Computed values

1. Mo3Si4 [I4/mmm]: anisotropic Eliashberg theory in r2SCAN superconducting temperature by anisotropic Eliashberg theory in r2SCAN, with any correction for spin-orbit coupling 0.0 K
2. intermetallic MgZr5Ru6 [Immm]: r2SCAN, harmonic lowest optical phonon at Γ (negative if imaginary) by r2SCAN 116 cm⁻¹, highest phonon at Γ without the LO shift by r2SCAN 294 cm⁻¹, lowest phonon among the waves that double the cell (negative if imaginary) by r2SCAN 66 cm⁻¹, most imaginary phonon (negative, or 0 if there is none) by r2SCAN 0 cm⁻¹, top of the phonon spectrum by r2SCAN 310 cm⁻¹, mean phonon frequency by r2SCAN 180 cm⁻¹
3. bismuth gallium oxide Bi2Ga4O9 [Pbam], gap: own, wavelength: 580, thickness: 500: r2SCAN with independent particles and r2SCANh's gap, where absorption reaches 1 per μm (remark: by direct transitions alone, 0.28 eV above the indirect gap) photon energy at which absorption reaches 1 per μm 4.47 eV
4. Cd3TeSe2 [Fdd2]: r2SCAN+rVV10 lattice thermal conductivity in its best direction at 300 K by the Boltzmann equation in r2SCAN 2.89 W/(m K)